Computed values

When the (010) surface of MgBa3Ge2 (No. 72) (7.7 Å thick layer) is calculated with DFT-HSE06, the surface energy per unit area is 0.40 J m⁻².
We ran DFT-PBEsol on the (110) surface of TaRb2F2Br4 (No. 12) (5.9 Å thick layer) and found that its surface energy per unit area is 0.06 J m⁻².
We ran PET-OMat-S (machine-learned potential) on the (110) surface of V5Sb4 (No. 87) (13.8 Å thick layer) and found that its surface energy per unit area is 0.50 J m⁻².
When the (010) surface of K4CsH5 (No. 12) (8.1 Å thick layer) is calculated with WC (remark: doubtful: it includes the strain energy of another functional's geometry), the surface energy per unit area is 0.29 J m⁻².
When the (110) surface of AlFeMnW (No. 216) (4.1 Å thick layer) is calculated with DFT-r2SCAN (remark: doubtful), the surface energy per unit area is 2.40 J m⁻².
We ran SevenNet-0 (machine-learned potential) on the (11-20) surface of Ti2TaO6 (No. 162) (7.4 Å thick layer) and found that its surface energy per unit area is 0.89 J m⁻².
When the (100) surface of Ag3Sn (I4/mmm) (8.4 Å film) is calculated with DFT-PBEsol, the surface energy per unit area is 0.93 J m⁻².
When the (11-20) surface of Nb2CP MAX phase (4.9 Å thick layer) is calculated with MACE-MPA-0 (machine-learned potential), the surface energy per unit area is 2.16 J m⁻².
When the (100) surface of NiSeO3 (Pnma) (8.8 Å film) is calculated with DFT-PBEsol (remark: not the ground state), the surface energy per unit area is 0.56 J m⁻².
We ran DFT-HSE06 on the (100) surface of Ruddlesden-Popper barium orthostannate (4.2 Å thick layer) and found that its surface energy per unit area is 0.76 J m⁻².
We ran HSEsol on the (010) surface of SnZn5Sc6 (No. 65) (7.1 Å thick layer) (remark: doubtful: it includes the strain energy of another functional's geometry) and found that its surface energy per unit area is 1.59 J m⁻².
When the (110) surface of LaYAgZn (P4mm) (5.1 Å film) is calculated with PET-MAD-S 1.6 (machine-learned potential), the surface energy per unit area is 0.92 J m⁻².
We ran SevenNet-0 (machine-learned potential) on the (10-10) surface of Zn6AgPd2 (No. 189) (12.8 Å thick layer) and found that its surface energy per unit area is 0.96 J m⁻².
When the (010) surface of Au4PdSc (No. 12) (17.3 Å thick layer) is calculated with PET-OMAD-S (machine-learned potential), the surface energy per unit area is 1.34 J m⁻².
We ran MACE-MPA-0 (machine-learned potential) on the (11-20) surface of potassium hydrosulfide (No. 160) (4.9 Å thick layer) and found that its surface energy per unit area is 0.24 J m⁻².
When the (11-20) surface of potassium lanthanum sulfide (No. 166) (4.2 Å thick layer) is calculated with r2SCAN+D3(BJ)-ATM, the surface energy per unit area is 0.69 J m⁻².